Task: estimate the r2SCAN on HSE06 geometries result for the Si vacancy in 4H-CSi (4H polytype, charge -2, spin 1, on the quasi-cubic site of Si, about Cs symmetry, nucleus: Si with 4 C at 1.83 to 1.90 Å, 1.83 Å from the atom with the most spin) (remark: not fully relaxed; the isotropic part lacks core polarization).
Answer: isotropic hyperfine constant a(²⁹Si) 14.5 MHz and anisotropic ²⁹Si hyperfine constant b (A∥ = a + 2b) 0.32 MHz